crystal & functional & remark & adsorption energy from the free atom (negative if bound) [eV] \\
\hline
adsorbed W monomer on Cu(100) stretched biaxially by 1.5% & PBEsol & the same calculation in r2SCAN+rVV10 missed its lab check on metal adatoms; functionals disagree on its spin & -4.220 \\